DFT results

We ran r2SCAN shifted to the HSE06 gap+SOC on lithium beryllium aluminum telluride (LiBe₂AlTe₄) (space group I-42m, No. 121) and found that its refractive index perpendicular to the c axis at 589 nm is 2.71 and its refractive index along the c axis at 589 nm is 2.74. We ran r2SCAN shifted to the HSE06 gap on strontium silver zinc fluoride (SrAg₂ZnF₆) (space group P2₁/c, No. 14) and found that its n∞ is 1.59, its high-frequency dielectric constant is 2.53, its n(589 nm) is 1.61, its long-wavelength birefringence is 0.007, its birefringence (λ = 589 nm) is 0.008 and its Abbe number Vd is 57. When huttonite (thorium orthosilicate) is calculated with r²SCAN, the energy offset between the first and second valence bands is 0.14 eV. When CeCu₄Al intermetallic (space group Cmmm, No. 65) is calculated with r²SCAN, the net magnetic moment μ is 0.00 μB/atom.